First-principles data

[rev-vdW-DF2//r2SCAN+rVV10] methylated amorphous SiO2 (a model of SiOCH), with 2.8 Si-CH3 and 1.4 OH per nm², tricarbonyl(trimethylenemethane)ruthenium adsorbed on a full inhibitor layer of octylphosphonic acid (bound by OctPO3H2 + OH* → PC8H18O3* + H2O; 0.7 per nm²), 1.45 nm² cell (remark: not checked against measurements; one patch of a glass that a learned potential made; the slab may have a lower form): molecular adsorption energy (negative if bound) = -0.57 eV